Simulation summary

1. MnGaP2O8 (space group C2): DFT (r2SCAN) (remark: doubtful) harmonic average of the effective mass of holes over crystal directions 3.576 m_0
2. Ag₃NbO₄ (space group Imm2, no. 44): DFT (r2SCAN) (remark: doubtful: it relaxed to a cell whose proportions differ from the given one's by over 8%) harmonic average of the effective mass of holes over crystal directions 3.786 m_0
3. LiSr2O6I (space group R-3): PBEsol+D3(BJ) (remark: doubtful) harmonic average of the effective mass of holes over crystal directions 1.817 m_0
4. BiTeF (space group P3m1, no. 156): rVV10 harmonic average of the effective mass of holes over crystal directions 0.418 m_0, Voigt–Reuss–Hill shear modulus 15.21 GPa, E_VRH 40.10 GPa, elastic tensor component C11 91.02 GPa, elastic tensor component C12 38.21 GPa
5. YAlP₂ (space group P3m1, no. 156): DFT (PBEsol) harmonic average of the effective mass of holes over crystal directions 1.194 m_0, elastic tensor component C11 87.11 GPa, elastic tensor component C12 44.74 GPa, elastic tensor component C13 52.55 GPa, elastic tensor component C33 105.3 GPa
6. Rb2TiCl2Br4 (space group C2/m): DFT (r2SCAN) (remark: doubtful) harmonic average of the effective mass of holes over crystal directions 2.099 m_0
7. K2PdH2 (space group I4/mmm): TM harmonic average of the effective mass of holes over crystal directions 1.057 m_0
8. MgCd4Se5 (space group R3m): DFT (PBEsol) harmonic average of the effective mass of holes over crystal directions 0.214 m_0, Voigt–Reuss–Hill shear modulus 15.30 GPa, E_VRH 41.73 GPa, elastic tensor component C11 76.58 GPa, elastic tensor component C12 40.93 GPa